DFT results

When the Ru-Rh-Ni compound Ru$_2$RhNi (Pmmm, #47) is calculated with WC, the theoretical band gap is 0.00 eV.